First-principles data

oxygen vacancy, low-density amorphous InGaZnO4, 4.75 g/cc (mean over sites) was studied in HISS + transition-state theory with r2SCAN prefactors (remark: a learned potential made the glass; not checked against measurements), where its log10 of the lowest-barrier hop's rate per second (charge +2, the vacancy moves, at 100 °C) equals 2.9, its log10 of the lowest-barrier hop's rate per second (charge +2, the vacancy moves, at 250 °C) equals 5.8 and its log10 of the lowest-barrier hop's rate per second (charge +2, the vacancy moves, at 400 °C) equals 7.4.